r2SCAN predicts that tetragonal Hf$_{4}$GaGe (space group I422) has a nearest-neighbour Ga–Ge distance of 2.63 Å and a nearest-neighbour Hf–Ga distance of 2.84 Å.